DFT (LDA) run on LaCu₂Sn₂(100) slab [P4/nmm], thickness t = 6.8 Å (remark: doubtful: it includes the strain energy of another functional's geometry) finished: surface energy = 1.22 J/m²
DFT-PBE run on molybdenum diphosphide(100) slab [C2/m], thickness t = 3.7 Å finished: surface energy = 1.41 J/m²
SevenNet-l3i5 (machine-learned potential) run on Li₃Zn₂SbO₆(010) slab [C2/m], thickness t = 4.6 Å finished: surface energy = 0.94 J/m²
DFT (r2SCAN) run on AlBN₂(112̄0) slab [R3m], thickness t = 7.1 Å finished: surface energy = 1.47 J/m²
DFT-PBE run on InGaSb2 [P3m1], (11-20) surface, 6.7 Å film (remark: doubtful: it includes the strain energy of another functional's geometry) finished: surface energy = 0.35 J/m²
DFT (r2SCAN) run on Y₂Ni₂BiSb(112̄0) slab [R3m], thickness t = 4.5 Å (remark: doubtful: it includes the strain energy of another functional's geometry) finished: surface energy = 1.19 J/m²
DFT-PBE run on CoNiCu(010) slab [Imm2], thickness t = 8.8 Å (remark: doubtful: it includes the strain energy of another functional's geometry) finished: surface energy = 2.39 J/m²
DFT-PBE run on Sc₂InN₃(010) slab [Immm], thickness t = 4.5 Å (remark: doubtful: it includes the strain energy of another functional's geometry) finished: surface energy = 0.94 J/m²
DFT-PBE run on InAl4P3As2 [R3m], (11-20) surface, 4.0 Å film finished: surface energy = 0.57 J/m²
EAM (force field) run on WMo [Cmmm], (010) surface, 6.7 Å film finished: surface energy = 2.36 J/m²
DFT-PBE run on Al2NP [R3m], (11-20) surface, 6.9 Å film (remark: doubtful: it includes the strain energy of another functional's geometry) finished: surface energy = 0.44 J/m²
DFT-PBEsol run on hafnium(IV) oxide(001) slab [Pbca], thickness t = 5.1 Å finished: surface energy = 1.65 J/m²
DFT-PBEsol run on CoAgAl₂(110) slab [P4/mmm], thickness t = 8.1 Å finished: surface energy = 1.61 J/m²
DFT-PBE run on C1b NiMnSb(110) slab, thickness t = 6.3 Å finished: surface energy = 1.21 J/m²
DFT-PBE run on yttrium orthoniobate(100) slab [P2₁], thickness t = 15.6 Å finished: surface energy = 0.85 J/m²
vdW-DF2 run on CsCl-type CoTi(110) slab, thickness t = 10.5 Å (remark: doubtful: it includes the strain energy of another functional's geometry) finished: surface energy = 1.71 J/m²
DFT-PBE run on δ-zinc(II) chloride(100) slab, thickness t = 12.8 Å (remark: doubtful: it includes the strain energy of another functional's geometry) finished: surface energy = 0.24 J/m²
DFT-PBE run on β-gallium sesquioxide(100) slab, thickness t = 6.0 Å (remark: doubtful: it includes the strain energy of another functional's geometry) finished: surface energy = 0.36 J/m²
WC run on ZrPtGe(110) slab [F4̄3m], thickness t = 6.5 Å (remark: doubtful: it includes the strain energy of another functional's geometry) finished: surface energy = 2.22 J/m²
DFT-PBEsol run on WCr₂Si₆(001) slab [C222], thickness t = 6.4 Å (remark: doubtful) finished: surface energy = 2.13 J/m²
DFT-PBE run on zirconium disilicide(001) slab [Cmcm], thickness t = 3.7 Å (remark: doubtful: it includes the strain energy of another functional's geometry) finished: surface energy = 1.60 J/m²
DFT-PBEsol run on Hf₄Al₂CN(112̄0) slab [P3̄m1], thickness t = 6.4 Å finished: surface energy = 2.32 J/m²
vdW-DF-C09 run on CdPbSSe(112̄0) slab [R3m], thickness t = 6.1 Å (remark: doubtful: it includes the strain energy of another functional's geometry) finished: surface energy = 0.64 J/m²
MACE-MPA-0+D3(BJ) (machine-learned potential) run on wurtzite zinc monoxide(101̄0) slab, thickness t = 5.6 Å finished: surface energy = 1.12 J/m²